| compound | space group | system | method | remark | result |
|---|---|---|---|---|---|
| NbS6Sn2 | R-3 | 2D sheet, thickness 1 layer | DFT (PBEsol) | - | theoretical band gap 0.0 eV |
| MnRh5 | P4/mmm | - | DFT (PBEsol) | - | density of electronic states g(E) within roughly 0.4 eV on either side of the Fermi level 1.154 states/eV per atom; maximum site-projected spin moment 2.621 μ_B |
| RhSi2 | C2/m | Co_Rh center (site 2 of 2), 1 of 12 replaced | DFT (PBEsol) | - | energy of substitution 0.2 eV |
| Cs2KCr3Te6 | C2/m | - | MACE-MPA-0 (machine-learned potential) | - | formation energy from the elements -0.5 eV atom⁻¹ |
| Sr2PdO4 | Pbam | - | OFR2 | - | hole effective mass m_h* harmonically averaged over directions 1.663 m_0 |
| La4Ni3Pb4 | R3 | K_La center (7-fold site), 1 of 12 replaced | r2SCAN+SOC | doubtful: it includes the strain energy of another functional's geometry | energy of substitution 1.3 eV |
| Al8HfSc3 | R3m | Y_Sc center (next to 12 Al, 1 Hf and 3 Sc), 1 of 12 replaced | r2SCAN+SOC | doubtful: it includes the strain energy of another functional's geometry | energy of substitution 0.0 eV |
| CaCdPb | P-62m | (10-10)-oriented surface, 20.0 Å thick | PET-OMat-S (machine-learned potential) | - | surface energy 0.6 J/m² |
| PtNi3 | R-3m | (11-20) surface, 6.5 Å film | DFT-LDA | - | net magnetization 0.6 μ_B/atom |
| BiInMg2 | Pmmn | (100)-oriented surface, 10.5 Å thick | SOGGA | - | surface energy 0.4 J/m² |
| As4BeCdSi2 | I-4 | - | hybrid DFT (HSE06) | - | theoretical maximum bandgap in the neighbourhood of the Fermi energy 1.826 eV; theoretical E_gap (HOMO-LUMO) 1.826 eV |
| half-Heusler GePtTi | - | Cr_Ge center, 1 of 8 replaced | PBEsol+SOC | - | net spin magnetisation per cell 2.028 μ_B; maximum site-projected spin moment 2.816 μ_B; max. abs. orbital moment on a single atom 0.019 μ_B |